| Compound | Symmetry | Method | Plasma frequency ωp [eV] | RMS Fermi velocity [×10⁵ m/s] | ρ·λ [×10⁻¹⁶ Ω m²] | Minimum plasma energy ħω_p [eV] | Maximum plasma frequency [eV] | Figure of merit ρλ along the optimal transport axis [×10⁻¹⁶ Ω m²] |
|---|---|---|---|---|---|---|---|---|
| NiPd2As4 | C2/m, no. 12 | DFT (r2SCAN) | 4.94 | 6.41 | 14.0 | 4.23 | 5.76 | 10.7 |